| crystal | system | functional | remark | result |
|---|---|---|---|---|
| amorphous InGaZnO4 generated with a cooling rate of 3 K/ps | Zn atom (bonded to 4 O; 2.68 Å from the defect) at an O vacancy (charge +2; the missing O was bonded to 3 In and 1 Zn; nearest metals In at 2.2 Å, In at 2.3 Å, In at 2.6 Å, Zn at 2.7 Å and Ga at 3.1 Å) | r2SCAN | such values missed their lab check; a learned potential made the glass | C_Q (e²qQ/h) of ⁶⁷Zn -18.7 MHz; η_Q 0.88 |
| a-GaZnO (Ga:Zn = 1:5) | Zn atom (bonded to 4 O at 1.90 to 2.08 Å), melt-quench model no. 2, without defects | r²SCAN with semicore states | such values missed their lab check; a learned potential made the glass | C_Q (e²qQ/h) of ⁶⁷Zn 27.5 MHz |
| amorphous In-Ga-Zn oxide (In:Ga:Zn = 1:2:1) | Zn atom (bonded to 4 O; 3.67 Å from the defect) at interstitial H (charge -1; as H on metal; nearest metals Zn at 1.6 Å, In at 2.2 Å, Ga at 2.2 Å, Ga at 3.3 Å and Zn at 3.6 Å) | HSE06 on r²SCAN geometries | such values missed their lab check; a learned potential made the glass; usually not the lowest form at this charge; includes a lasting rearrangement of the glass | C_Q (e²qQ/h) of ⁶⁷Zn 27.7 MHz |
| amorphous phase of In-Ga-Zn-O with 1:3:6 cation stoichiometry | Zn atom (bonded to 4 O; 3.00 Å from the defect) at interstitial H (charge -1; as a hydroxyl; nearest metals Zn at 2.5 Å, Zn at 2.5 Å, Zn at 2.6 Å, Zn at 2.8 Å and Zn at 3.0 Å) | HSE06 on r²SCAN geometries | such values missed their lab check; a learned potential made the glass; it may ionize in a larger cell; metals trap two of the electrons, and in HSE06 such forms are almost never as stable as charge +1 | C_Q (e²qQ/h) of ⁶⁷Zn -17.4 MHz |